Simulation summary

formula, space group, method, calculated onset above band gap [eV], onset of direct absorption at 10 per μm [eV], direct absorption at 589 nm [per μm], efficiency of an ideal solar cell 0.5 μm thick by direct absorption [%]
monoclinic CaY2RhO6, P21/c, r2SCAN shifted to the HSE06 gap, 0.14, 1.87, 33, 18.6
Sr3Co2NbO9, C2, r2SCAN+U shifted to the HSE06 gap, 0.00, 1.40, 22, 33.0
monoclinic BaAuNpO6, C2, r2SCAN shifted to the HSE06 gap, 0.13, 3.20, 0.00, 8.9
K5CoO2S, P4/mmm, r2SCAN+rVV10 shifted to the HSE06 gap, 0.00, 2.79, 0.00, 13.4